DFT results

ZnSe2(100) on top of SrSe(100) by r2SCAN+rVV10 with HSE06 band edges -> barrier height for holes going from ZnSe2 to SrSe -0.00631 eV, barrier height for electrons going from SrSe to ZnSe2 -1.29 eV
ilmenite-type CaSnO3(10-14) on top of K2HgO2(001), fit 2 by r2SCAN+rVV10 with HSE06 band edges -> barrier height for holes going from CaSnO3 to K2HgO2 -1.97 eV, barrier height for electrons going from K2HgO2 to CaSnO3 -0.458 eV
ScNbO4(110) on top of AlSb(110) by r2SCAN+rVV10 with HSE06 band edges -> barrier height for holes going from ScNbO4 to AlSb -3.71 eV, barrier height for electrons going from AlSb to ScNbO4 -0.131 eV
Fd-3m Ge(110) on Pm-3m Mg3NF3(100), fit 2 by r2SCAN+rVV10 with HSE06 band edges -> barrier height for holes going from Ge to Mg3NF3 3.04 eV, barrier height for electrons going from Mg3NF3 to Ge -1.77 eV